First-principles data

| crystal | system | theory | remark | density of states N(E) averaged over approximately EF ± 0.2 eV [states/eV per atom] |
|---|---|---|---|---|
| PdNi2Zn3 | slab model of the (110) surface, about 8 Å thick, with Pt for the outermost Ni | PBEsol | doubtful | 0.549 |